B3PW91 predicts that rhombohedral barium aluminum zirconium oxide BaAl$_2$ZrO$_6$ (space group R32) (constrained to the BaAl$_2$TiO$_6$ lattice) has a calculated smallest direct gap of 4.837 eV.
DFT (r2SCAN) predicts that LaCu4In (space group Cmmm) has a formation energy of -0.23 eV/atom.